Within r2SCAN+rVV10, MoB2 (01-12)/InSe (0001) (P-6m2) (remark: this method failed a lab check: work of separation) is found to have an interface separation energy of 0.96 J/m^2.
FeSn2 (110)/RuO2 (101) was studied in r2SCAN+rVV10, where its interface separation energy equals 1.96 J/m^2, its shortest nearest-neighbour distance across the interface equals 1.86 Å and its ΔΦ (FeSn2 relative to RuO2) equals -0.86 eV.
Within r2SCAN+rVV10, F-43m YNiSb(110) on P-4m2 Ga2AsP(112) [zincblende (110)] is found to have an interface separation energy of 1.41 J/m^2, a shortest nearest-neighbour distance across the interface of 2.30 Å and an interface dipole potential step ΔV of -1.05 eV.
Ca (100)/TaMoN (001) was studied in r2SCAN+rVV10, where its interface separation energy equals 1.24 J/m^2, its shortest nearest-neighbour distance across the interface equals 2.41 Å and its ΔΦ (Ca relative to TaMoN) equals 0.10 eV.
NiCl2 (0001)/BaTe (100) was studied in r2SCAN+rVV10, where its interface separation energy equals 0.26 J/m^2, its shortest nearest-neighbour distance across the interface equals 3.52 Å and its interface dipole potential step ΔV equals 0.56 eV.
Within r2SCAN+rVV10, TiSi (001)/ZnGeN2 (100) (remark: this method failed a lab check: work of separation) is found to have an interface separation energy of 2.41 J/m^2.
Within r2SCAN+rVV10, BaMoO3 (100)/HfSiO4 (110) (remark: this method failed a lab check: work of separation) is found to have an interface separation energy of 1.12 J/m^2.
Within r2SCAN+rVV10, F-43m ZnTe(100) on Ia-3 AgSbF6(100) is found to have an interface separation energy of 0.66 J/m^2, a shortest nearest-neighbour distance across the interface of 2.05 Å and an interface dipole potential step ΔV of -0.57 eV.
Within r2SCAN+rVV10, ZnSnAs2 (110)/AlInAs2 (112) [zincblende (110)], coincidence cell 2 is found to have an interface separation work (W_sep) of 1.60 J/m^2, a smallest atom-to-atom distance between the two slabs of 2.44 Å and an interfacial dipole shift of 0.06 eV.
Within r2SCAN+rVV10, Bi (0001)/TaB (111) (CrB type) is found to have a work of interfacial separation per unit area of 1.20 J/m^2, a metal–substrate work of adhesion Wa (not exceeding 2σ_metal) of 0.62 J/m^2, a wetting angle θ of 0 deg and an equilibrium interfacial distance d0 of 2.39 Å.
Within r2SCAN+rVV10, Fm-3m ThSe(100) on Pa-3 CuS2(100) is found to have an interface separation energy of 2.26 J/m^2, a shortest nearest-neighbour distance across the interface of 2.55 Å and a ΔΦ (ThSe relative to CuS2) of -2.44 eV.
Fm-3m Co(111) on P-3m1 SnSe2(0001) was studied in r2SCAN+rVV10 (remark: this method failed a lab check: work of separation), where its interface separation energy equals 1.90 J/m^2.
tetragonal HfO2 (101)/Rb2Te (111) was studied in r2SCAN+rVV10, where its interface separation energy equals 0.48 J/m^2, its shortest nearest-neighbour distance across the interface equals 2.87 Å and its interface dipole potential step ΔV equals 1.80 eV.
Within r2SCAN+rVV10, Ag(111) on Al-ended Ti2AlC(0001) (211 MAX structure) is found to have a work of interfacial separation per unit area of 2.36 J/m^2, a metal–substrate work of adhesion Wa (not exceeding 2σ_metal) of 2.36 J/m^2, a wetting angle θ of 25 deg and an equilibrium interfacial distance d0 of 2.21 Å.
FeGa3 (001)/Li3TaO4 (001) was studied in r2SCAN+rVV10, where its interface separation energy equals 0.95 J/m^2, its shortest nearest-neighbour distance across the interface equals 1.90 Å and its interface dipole potential step ΔV equals 0.62 eV.
Within r2SCAN+rVV10, I-42d CdGeAs2(100) on F-43m BeSe(100) is found to have an interface separation energy of 0.94 J/m^2, a shortest nearest-neighbour distance across the interface of 2.15 Å and an interface dipole potential step ΔV of -1.14 eV.
Within r2SCAN+rVV10, Bi4Si3O12 (100)/hexagonal CdSe (11-20) is found to have an interface separation energy of 0.49 J/m^2, a shortest nearest-neighbour distance across the interface of 2.12 Å and an interface dipole potential step ΔV of -0.62 eV.
Pb (001)/RhSi (110) (FeSi type) was studied in r2SCAN+rVV10, where its work of interfacial separation per unit area equals 1.24 J/m^2, its metal–substrate work of adhesion Wa (not exceeding 2σ_metal) equals 0.93 J/m^2, its wetting angle θ equals 0 deg and its equilibrium interfacial distance d0 equals 2.04 Å.
Within r2SCAN+rVV10, C2/m Pt3Si(10-1) on Fd-3m Ge(110) (remark: this method failed a lab check: work of separation) is found to have an interface separation energy of 2.59 J/m^2.
Fm-3m Ni(100) on Fm-3m NaCl(100) was studied in r2SCAN+rVV10 (remark: this method failed a lab check: work of separation), where its interface separation energy equals 0.52 J/m^2.
Within r2SCAN+rVV10, InN (10-10)/SrTiO3 (100) is found to have an interface separation work (W_sep) of 1.48 J/m^2, a smallest atom-to-atom distance between the two slabs of 1.95 Å and an interfacial dipole shift of -0.67 eV.
Within r2SCAN+rVV10, SrHCl (001)/Si3Ge (210) [diamond structure (310)] is found to have an interface separation energy of 0.18 J/m^2, a shortest nearest-neighbour distance across the interface of 2.91 Å and an interface dipole potential step ΔV of -0.28 eV.
Cu(001) on Mo2N(001) (anti-anatase structure) was studied in r2SCAN+rVV10, where its work of interfacial separation per unit area equals 3.00 J/m^2, its metal–substrate work of adhesion Wa (not exceeding 2σ_metal) equals 3.00 J/m^2, its wetting angle θ equals 61 deg and its equilibrium interfacial distance d0 equals 2.04 Å.
Within r2SCAN+rVV10, PbS (100)/Ag2BaS2 (10-11) is found to have an interface separation energy of 0.66 J/m^2, a shortest nearest-neighbour distance across the interface of 2.70 Å and an interface dipole potential step ΔV of 0.31 eV.